Computed values

TiC/β-Ga2O3(100) Schottky contact by r2SCAN with HSE06 band edges (remark: this method failed its lab check) -> Schottky barrier to the conduction band 0.00 eV, Schottky barrier to the valence band 4.19 eV
Cu3Au(111) on SiC(10−10) (4H structure) by r2SCAN+rVV10 with HSE06 band edges -> Schottky barrier to the conduction band 1.82 eV